Computed values

IrF* → Ir* + F* on N-precovered Ir(111) (3.9 N/nm²), surface cell area 1.03 nm² by rev-vdW-DF2 → breaking Ir-F bond distance at the TS 2.15 Å, absolute value of the transition-state imaginary frequency, frozen slab 79 cm⁻¹, net Bader charge of the adsorbate at the transition state -0.30 e, ZPE correction to E_a,fwd -0.02 eV